DFT results

Within DFT-PBEsol, CoPdPt₆Ge₄ (space group #6) is found to have a mean distance from Ge to its 7 nearest neighbours of 2.519 Å.
Within DFT-PBEsol, CoPdPt6Si2Ge2 (space group Pm) (1 + 1 superlattice) is found to have a mean distance from Ge to its 7 nearest neighbours of 2.531 Å and a mean distance from Si to its 7 nearest neighbours of 2.440 Å.